{"formula": "CdMg3Te4", "sg": "P-43m", "case": "Hf-on-Cd substitution (HfCd), chemically ordered alloy", "xc": "HSE", "shortest Hf–Te separation, defect charge +1 [Å]": 2.82, "magnitude of the Hf displacement from its lattice site for defect charge +1 [Å]": 0.00}